Within HSE06, Na on Pb's site in NaPbB5O9 in P21/c (remark: further charges may be stable) is found to have a charge-state transition level (0/-1) referenced to the VBM of 0.83 eV and a charge-state transition level (0/-1) under the CBM of 5.12 eV.
Within r2SCAN+rVV10, rhombohedral SiAsTe3 in R-3 is found to have an energy per unit area required to peel a layer from the bulk of 18.1 meV/Å^2, a layer exfoliation energy (ΔE_exf) of 76 meV/atom and a monolayer ionization energy of 5.19 eV.
Oxygen-site nitrogen (N_O) in orthorhombic LiNb3O8 in Cmcm (on the 4c site with fractional coordinates (0, 0.79, 0.25)) was studied in HSE06, where its charge-state transition level (+1/0) referenced to the VBM equals 1.00 eV, its charge-state transition level (+1/0) under the CBM equals 3.15 eV, its charge-state transition level (0/-1) referenced to the VBM equals 1.46 eV and its charge-state transition level (0/-1) under the CBM equals 2.69 eV.
Within r²SCAN, the (001) surface of La4Pt2Bi in Cmcm (ending in half a plane of LaBi over La) is found to have a work function of 3.06 eV.
Within r2SCAN with HSE06 band edges, a nitrogen antisite on the aluminum site (N_Al) in monoclinic Al7BN8 in Cm (Wyckoff site 4b, x = 0.26, y = 0.25, z = 0.51, growth conditions minimizing the defect formation energy) (remark: further charges may be stable) is found to have a charge-state +2 formation energy (E_F at the VB maximum) of 3.58 eV, a charge-state +1 formation energy (E_F at the VB maximum) of 5.50 eV, a charge-state 0 formation energy (E_F at the VB maximum) of 8.02 eV, a charge-state -1 formation energy (E_F at the VB maximum) of 10.77 eV and a charge-state -2 formation energy (E_F at the VB maximum) of 15.08 eV.
tetragonal Ta3S2 in I4/mmm was studied in r2SCAN+rVV10, where its calculated bandgap in the monolayer limit equals 0.00 eV.
Within HSE06, the (010) surface of orthorhombic BiAlO4 in Cmmm (outermost layer O, subsurface BiAlO2, from the bulk band edges) is found to have an ionization potential (IP) of 8.97 eV.
N on O's site in CaO2 in C2/c was studied in r2SCAN with HSE06 band edges, where its charge-state transition level (+1/0) referenced to the VBM equals 1.68 eV, its charge-state transition level (+1/0) under the CBM equals 3.49 eV, its charge-state transition level (0/-1) referenced to the VBM equals 2.85 eV and its charge-state transition level (0/-1) under the CBM equals 2.32 eV.
Within HSE06, a vacancy of In next to a vacancy of O in bixbyite In2O3 in Ia-3 (remark: the host may rearrange around v_In–v_O(+2)) is found to have a metastable charge-state transition level (+2/+1) referenced to the VBM of 1.61 eV and a metastable charge-state transition level (+2/+1) under the CBM of 0.99 eV.
Interstitial As in LaAsO4 in I41/a was studied in HSE06, where its charge-state transition level (+5/+4) referenced to the VBM equals 1.10 eV, its charge-state transition level (+5/+4) under the CBM equals 5.18 eV, its charge-state transition level (+4/+3) referenced to the VBM equals 1.16 eV, its charge-state transition level (+4/+3) under the CBM equals 5.11 eV, its charge-state transition level (+3/+1) referenced to the VBM equals 2.87 eV and its charge-state transition level (+3/+1) under the CBM equals 3.41 eV.
An oxygen antisite on the fluorine site (O_F) in monoclinic VOF3 in P21/c (Wyckoff 4e, x = 0.15, y = 0.64, z = 0.05) was studied in r2SCAN+rVV10 with HSE06 band edges, where its emission FWHM at 300 K for hole capture in charge state -1 equals 0.63 eV.
The lead self-interstitial (Pb_i) in beta-PbO was studied in r2SCAN+rVV10 with HSE06 band edges (remark: further charges may be stable), where its charge-state transition level (+1/0) referenced to the VBM equals 2.13 eV and its charge-state transition level (+1/0) under the CBM equals 0.83 eV.
A random alloy of Pd0.746Ag0.254 in Fm-3m was studied in r²SCAN, where its enthalpy of formation equals -0.03 eV/atom.
fluorite-type PtSn2 in Fm-3m was studied in r²SCAN, where its d_NN(Pt–Sn) equals 2.81 Å.
Within r²SCAN, a self-trapped electron in K3Ge(OH)S3·H2O in P-1 is found to have a polaron stabilization energy of 0.70 eV, a level position below the CBM of 2.33 eV and a strain energy of the distorted lattice of 1.63 eV.
Within r2SCAN+rVV10 with HSE06 band edges, a gallium vacancy defect (Vac_Ga) in monoclinic AgCuGa2Te2Se2 in C2 (2b position, fractional coordinates 0, 0.27, 0.5) (remark: further charges may be stable) is found to have a charge-state transition level (-2/-3) referenced to the VBM of 0.70 eV and a charge-state transition level (-2/-3) under the CBM of 0.49 eV.
Al vacancy in InAl3Sb4 in P-43m was studied in r2SCAN+rVV10 with HSE06 band edges (remark: further charges may be stable), where its E_ZPL (electron capture, initial charge -1) equals 0.81 eV, its relaxation energy for electron capture in charge state -1 equals 0.13 eV, its mean phonon energy E_ph for capture of an electron by the -1 charge state equals 20 meV, its lower-bound estimate of the Huang–Rhys parameter S for electron trapping in charge state -1 equals 6.4, its classical ΔE_b for nonradiative electron capture at charge -1 equals 0.94 eV and its peak emission energy E_em for electron capture at charge -1 (if radiative) equals 0.69 eV.
Within r²SCAN, the (20-1) surface of NiV4S8 in C2/m (ending in Ni over S, 2 S, S and V, from the bulk band edges) is found to have a conduction band minimum below the vacuum level of 4.32 eV.
Within DD-RSH-CAM, a zinc vacancy defect (Vac_Zn) in monoclinic La2ZnTiO6 in P21/c is found to have a charge-state transition level (+2/-2) referenced to the VBM of 1.50 eV and a charge-state transition level (+2/-2) under the CBM of 4.40 eV.
A dilute Ni impurity in Heusler MgPd2Sb was studied in r²SCAN (remark: it replaces Pd), where its ΔH_sol at saturation equals 0.55 eV and its misfit volume ΔV equals -4.8 Å³ per solute atom.
The tellurium self-interstitial (Te_i) in B1 PbTe was studied in r2SCAN+rVV10 with HSE06 band edges (remark: further charges may be stable), where its E_ZPL (electron capture, initial charge +2) equals 0.93 eV and its relaxation energy for electron capture in charge state +2 equals 0.74 eV.
Within HSE06, the (0001) surface of CaMn(CO3)2 in R-3 (ending in half a plane of Ca over CO3, from the bulk band edges) is found to have an ionization potential (IP) of 5.83 eV.
An interstitial hydrogen atom (H_i) in orthorhombic Ca2VO4Cl in Pbcm was studied in r2SCAN with HSE06 band edges, where its E_ZPL (hole capture, initial charge 0) equals 3.42 eV, its lattice reorganization energy λ (h⁺ capture, initial q = 0) equals 1.19 eV, its avg. phonon energy (h⁺ capture at q = 0) equals 75 meV, its lower-bound Huang-Rhys factor for capture of a hole by the defect with charge 0 equals 15.9, its classical barrier for nonradiative hole capture in charge state 0 equals 1.04 eV and its luminescence band maximum for radiative capture of a hole by the defect with charge 0 equals 2.23 eV.
A silicon vacancy defect (Vac_Si) in monoclinic BaSrMgSi2O7 in P21 (2a site at (0.44, 0.47, 0.6)) was studied in r2SCAN with HSE06 band edges, where its charge-state transition level (-1/-2) referenced to the VBM equals 3.49 eV, its charge-state transition level (-1/-2) under the CBM equals 2.80 eV, its charge-state transition level (-2/-3) referenced to the VBM equals 4.51 eV, its charge-state transition level (-2/-3) under the CBM equals 1.79 eV, its charge-state transition level (-3/-4) referenced to the VBM equals 4.58 eV and its charge-state transition level (-3/-4) under the CBM equals 1.72 eV.